First-principles data

wurtzite ZnO, Ag–vacancy defect pair (Ag$_{\mathrm{Zn}}$–V$_{\mathrm{O}}$), charge 0, spin 1/2, about Cs symmetry, nucleus: Zn with 3 O at 1.94 to 1.95 Å, 2.77 Å from the atom with the most spin, mean of 2 alike / r2SCAN on HSE06 geometries (remark: this charge is never the stable one; the isotropic part lacks core polarization) / ⁶⁷Zn isotropic hyperfine interaction A$_{iso}$: 63.6 MHz / axial hyperfine parameter b(⁶⁷Zn) (where A∥ = a + 2b): 6.17 MHz
monoclinic Ga$_{2}$O$_{3}$, Zn–vacancy defect pair (Zn$_{\mathrm{Ga}}$–V$_{\mathrm{O}}$), charge 0, spin 1/2, on the O site with 3 Ga at a mean 1.91 Å and the Ga site with 6 O at a mean 2.00 Å, about C1 symmetry, nucleus: Zn with 5 O at 1.96 to 2.16 Å, part of the defect, 3.38 Å from the atom with the most spin / DD-PBE0 on HSE06 geometries (remark: this charge is never the stable one; the isotropic part lacks core polarization) / ⁶⁷Zn isotropic hyperfine interaction A$_{iso}$: 10.2 MHz / axial hyperfine parameter b(⁶⁷Zn) (where A∥ = a + 2b): 2.06 MHz
2H-AlN, Zn–Zn defect pair (Zn$_{\mathrm{Al}}$–Zn$_{\mathrm{Al}}$), charge 0, spin 1, about Cs symmetry, nucleus: Zn with 4 N at 1.97 to 2.20 Å, part of the defect, 2.2 Å from the atom with the most spin / PBEsol on HSE06 geometries (remark: not a gapped ground state in this method; sensitive to the k-mesh; the isotropic part lacks core polarization) / ⁶⁷Zn isotropic hyperfine interaction A$_{iso}$: -11.5 MHz / axial hyperfine parameter b(⁶⁷Zn) (where A∥ = a + 2b): 2.40 MHz